* Gd2Os2O11 [No. 139]: r2SCAN ΔH_f -1.7 eV per atom
* EuCuO2 [No. 166]: r2SCAN magnetic moment per atom 1.5 μB/atom
* MgB2C2 [Pbcn]: PBE shear modulus G 102 GPa, Young's modulus 250 GPa
* CaCuScS3 [No. 11]: HSEsol theoretical E_g 1.3 eV